{"formula": "trigonal MgCd₂SeTe₂", "sg": "P3m1, #156", "xc": "PET-MAD-S 1.6 (machine-learned potential)", "volume [Å³ per atom]": 32.3}
{"formula": "tetragonal Ti₂AuCu", "sg": "P4mm, #99", "case": "Ti-site Zr (Zr_Ti) (next to 2 Au, 4 Cu and 8 Ti), 6.25% Zr", "xc": "PBEsol", "cell parameter a [Å]": 3.207, "cell parameter along the c axis [Å]": 5.955, "average of the 14 shortest interatomic distances from the doping site [Å]": 2.932, "ΔV/V (per-atom volumes) [%]": 1.316}
{"formula": "rhombohedral HfVH₄", "sg": "R-3m, #166", "xc": "PBE", "remark": "doubtful", "magnetization M [Bohr magnetons per atom]": 0.23}
{"formula": "trigonal CaAlAs", "sg": "P3m1, #156", "case": "(11-20) surface, 9.9 Å film", "xc": "PBE+D3(BJ)", "E_vac − E_CBM [eV]": 3.34}